Simulation summary

r²SCAN gives GaIr2Hf [I4/mmm, tetragonal] a lowest Γ-point phonon frequency excluding acoustic modes (imaginary reported as negative) of 122.2 cm^-1, an ab-plane electron-phonon resistivity at room temperature of 44.89 uOhm cm, a phonon contribution to the c-axis resistivity at room temperature of 3.920 uOhm cm, an electron-phonon coupling constant λ of 0.238 and an electronic mean free path ℓ at room temperature of 17.00 nm. PET-OMAD-S (machine-learned potential) gives CsNaAuBi [Ama2] (remark: without LO-TO splitting) an ω_max(Γ) of 174 cm^-1. HSE03 predicts that PdY [Cmcm, orthorhombic] (uniaxially strained by -1.2% along [010]) has a lowest Γ-point phonon frequency excluding acoustic modes (imaginary reported as negative) of 91.10 cm^-1. HSE06 predicts that YSeO3F [P21/m] (+1.5% uniaxial strain along [100]) has a computed electronic band gap of 5.5 eV. r2SCAN+D3(BJ)+SOC predicts that Sb3GaSe2S2Te2 [Cm, monoclinic] (remark: doubtful: it includes the strain energy of another functional's geometry) has a heat of formation of -0.3 eV atom⁻¹. vdW-DF-cx+SOC predicts that PbNi5 [Cmmm, orthorhombic] has a net magnetic moment μ of 0.1 μB/atom. HSE06 predicts that AlZn2Y4Cd [R-3m, rhombohedral] has a V/N of 24 Å³ per atom. r²SCAN gives BaMnAs [P4/nmm] (remark: doubtful: it relaxed to a cell whose proportions differ from the given one's by over 8%) a net magnetic moment μ of 1.3 μB/atom.